First-principles data

Q: What does r2SCAN on r2SCAN+rVV10 geometries give for intact adsorbed AsH3 on Ir(111) (clean surface) (coverage 0.98 per nm²) (remark: at best metastable, as a reacted form is lower)?
A: The adsorbate-modified work function is 4.67 eV.

Task: estimate the RPBE//rev-vdW-DF2 result for SiHBr₃* → SiHBr₂* + Br* on the Si-terminated C54-TiSi₂(111) surface (remark: not checked against measurements).
Answer: ΔE of reaction with adsorbates at infinite separation -0.48 eV

Q: What does r²SCAN give for a free-standing [111] NW (diameter 0.75 nm) of tantalum metal (Ta) [Im-3m, #229] (7 atoms per repeat, 300 K, current along the wire) (remark: not checked against measurements; magnetic here, unlike the bulk, perhaps spuriously; functionals differ widely on its moments)?
A: The ballistic conductance Gb with EF shifted by -0.2 eV is 4.85 G₀, the ballistic conductance Gb with EF shifted by -0.1 eV is 5.92 G₀, the ballistic conductance Gb with EF shifted by +0.1 eV is 5.30 G₀ and the ballistic conductance Gb with EF shifted by +0.2 eV is 6.34 G₀.

Q: What does r2SCAN+rVV10 with PBEsol's Born charges and ε∞ give for the 8-formula-unit anatase TiO₂ cell containing 1 substitutional Ga_Ti and 1 interstitial Li_i (lowest arrangement found, stress-free, space group P222, the ideal anatase cell's axes a ≤ b, single domain at 0 K and fixed strain) (remark: this method missed its lab check)?
A: The mean static relative permittivity is 59.2, the a-axis static dielectric constant is 73.6, the static κ along the b axis is 73.6 and the static dielectric constant along c is 30.4.

Task: estimate the DD-r2SCAN result for Y in an interstitial position (Yᵢ) in diamond cubic elemental silicon [Fd-3m, #227] (in its lowest form at each charge).
Answer: charge-state transition level (+3/+2) referenced to the VBM 0.20 eV, pressure dependence of the (+3/+2) level above EV, d(ET − EV)/dP -14 meV/GPa and linear pressure coefficient of E_CBM − ε(+3/+2) -3 meV/GPa

Task: estimate the r2SCAN-D4//ωB97X-D3(BJ) result for electron-impact ion-pair formation from gas-phase Re(NH₂) giving Re⁺ + NH₂⁻ (remark: not checked against measurements).
Answer: thermodynamic threshold energy at 0 K 9.67 eV

Q: What does HSE06 ΔSCF on r2SCAN+rVV10 geometries give for a Si atom (in Cl3H2HfO3Si; bonded to O and 3 Cl) of the adsorbed product of the step Hf-O-H* + SiCl4 → Hf-O-SiCl3* + HCl (earlier: HfCl4 binds at O-H and loses Cl as HCl, then H2O replaces the grafted group's Cl with OH, releasing HCl (three times)) on α-cristobalite SiO₂(101) surface with 4.9 single silanol groups per nm² (coverage 0.61 per nm²) (remark: not checked against measurements; the product may have lower forms)?
A: The EB(Si 2p3/2) − EB(Si 2p3/2 of Si bonded to 4 Cl in gas-phase SiCl₄) is -1.28 eV.

Q: What does HSE06 on r2SCAN geometries give for an O atom (neighbours Ga at 1.80 Å (which has 3 O), Zn at 1.94 Å (4 O), Zn at 1.95 Å (4 O); 2.91 Å from the defect) at an O vacancy holding one H (charge +1; as H on metal; the missing O was bonded to 2 Ga and 1 Zn; nearest metals Ga at 1.7 Å, Ga at 1.8 Å, Zn at 3.4 Å, Ga at 3.9 Å and In at 3.9 Å) in low-density a-InGaZnO₄ model with ρ = 5.24 g·cm⁻³ (remark: such values missed their lab check; a learned potential made the glass)?
A: The C_Q(¹⁷O) is -5.13 MHz and the ηQ is 0.78.